Calculated properties

MgS [P63mc], (10-10) surface, 6.9 Å film by RPBE (remark: doubtful: it includes the strain energy of another functional's geometry) -> γ_surf 0.6 J m⁻²
anatase-type O2Zr [I41/amd], Hf-for-Zr substitution (HfZr), sublattice concentration 1/18 by HSE06 hybrid DFT -> computed widest DOS gap near the Fermi level EF 5.570 eV, computed gap between the highest occupied and lowest unoccupied levels 5.570 eV [measured: undoped O2Zr (phase not stated): band gap = 5.8 eV]
fct CoPt, (101)-oriented surface, slab thickness = 13.1 Å by DFT (PBE) -> vacuum work function 5.2 eV
orthorhombic GeSn [Pmna] by r2SCAN meta-GGA -> unit cell dimension a 4.316 Å, b 8.720 Å, c-axis lattice parameter 6.099 Å, ρ 5.537 g/cm^3, average nearest-neighbor distance ⟨dNN⟩ 2.569 Å, shortest distance between non-H atoms 2.485 Å
Zn2SeTe [P3m1], (11-20) surface, 6.3 Å film by PBEsol+D3(BJ) -> ionization energy 5.7 eV
trigonal HfPt2S6 [P-31m], atomically thin sheet, 1L by PBE+D3(BJ) -> computed bandgap 1.5 eV
NiAs-type MoN [P63/mmc], (10-10)-oriented surface, slab thickness = 7.5 Å by DFT (PBE) (remark: doubtful: it includes the strain energy of another functional's geometry) -> γ_surf 1.5 J m⁻²
TiSiN2O [Cm], F substituting for O (next to 2 Ti), 16.7% F by SCAN -> computed widest DOS gap near the Fermi level EF 2.380 eV, computed gap between the highest occupied and lowest unoccupied levels 0.000 eV